iridium monosilicide (IrSi) (space group Pnma, #62), stoichiometric compound by r²SCAN + transition-state theory with r²SCAN vibrations (remark: this method missed its lab check on diffusion in compounds; the perfect crystal would probably distort at 0 K; the crystal distorts easily, so it may depend on the cell; may not be converged with the cell's size; a lower path may exist) → -d ln D/d(1/kBT) at 300 °C, D being the net-transport (not tracer) diffusivity of Ir along b 3.78 eV, base-10 logarithm of the net-transport diffusion coefficient of iridium along [010], as distinct from its tracer value, in cm²/s at 100 °C -55.5, base-10 logarithm of the net-transport diffusion coefficient of iridium along [010], as distinct from its tracer value, in cm²/s at 300 °C -37.6, base-10 logarithm of the net-transport diffusion coefficient of iridium along [010], as distinct from its tracer value, in cm²/s at 400 °C -32.7, pre-exponential factor of the net-transport (non-tracer) diffusion coefficient of Ir along the b axis 4e-05 cm²/s, activation volume of the non-tracer, net-transport diffusivity of Ir in the [010] direction 0.35 atomic volumes
Ir (space group Fm-3m) by r²SCAN + transition-state theory with r²SCAN vibrations (remark: this method missed its lab check on diffusion in compounds, but not in pure metals) → Ea of the net-transport (non-tracer) diffusivity of Ir at 300 °C 4.31 eV, base-10 logarithm of the net-transport diffusion coefficient of iridium, as distinct from its tracer value, in cm²/s at 100 °C -57.3, base-10 logarithm of the net-transport diffusion coefficient of iridium, as distinct from its tracer value, in cm²/s at 300 °C -36.9, base-10 logarithm of the net-transport diffusion coefficient of iridium, as distinct from its tracer value, in cm²/s at 400 °C -31.3, pre-exponential term D0 of Ir diffusion (net transport, not tracer) 10 cm²/s, activation volume ΔV* of the net-transport diffusion coefficient of Ir (not the tracer coefficient) 0.88 atomic volumes